r2SCAN+D3(BJ) gives C₇F₉N (Fdd2) a formation energy per atom of -1.16 eV atom⁻¹.

DFT (r2SCAN) predicts that Sc4Ir2Zn (R-3m) has a lattice constant a of 4.586 Å, a c lattice constant of 21.98 Å, a density of 7.834 g/cc and a mean nearest-neighbour distance of 2.742 Å.

rev-vdW-DF2 predicts that intermetallic Pd₅AuBi₄ (Immm) has a density of states N(E) averaged over approximately E_F ± 0.2 eV of 0.468 states/eV per atom.

DFT (r2SCAN) predicts that Hg3Zn4S3Te4 (R3m) has an average volume per atom of 27.4 Å³ per atom.

DFT (PBEsol) gives SrCaNI (P-3m1) a G_H of 31.11 GPa, an E_Hill of 77.58 GPa, a ΔE relative to R-3m of -1.13 meV/atom, a Poisson's ratio (Voigt–Reuss–Hill average) of 0.247 and a polycrystalline P-wave velocity of 4.468 km s⁻¹.

r2SCAN-L predicts that PdPbI6 (R-3m) (+1.5% biaxial strain in the (0001) plane, other dimensions held) (remark: doubtful: the average over energy may be far from the value at the Fermi level itself, and can even change the other way) has a density of states N(E) averaged over approximately E_F ± 0.2 eV of 0.510 states/eV per atom.

hybrid DFT (HSE06) predicts that Co₃NP (Cmcm) has an average volume per atom of 9.3 Å³ per atom.

DFT (r2SCAN) predicts that CaHfSiGeO₇ (P1) has a m_e* of 0.51 m0.